crystal & case & functional & remark & log10 of the uptake rate on Ru(0001) over that on SiO2 (150 °C) & log10 of the uptake rate on Ru(0001) over that on SiO2 (250 °C) & log10 of the uptake rate on Ru(0001) over that on SiO2 (350 °C) \\
\hline
clean Ru(0001) surface versus an a-SiO$_{2}$ surface with 4.1 OH groups per nm² & initial uptake of bis(hexafluoroacetylacetonato)copper with no inhibitor, precursor at 10 Pa & transition-state theory on rev-vdW-DF2//r2SCAN+rVV10 (no better than guessing on published processes) & this method missed its lab check on sticking probabilities; first steps on ideal surfaces, not a film's selectivity; one patch of a glass that a learned potential made; the slab has a lower form; this approach missed its lab check on selectivity; uptake on Ru(0001) may be too high & 4.7 & 5.0 & 5.1 \\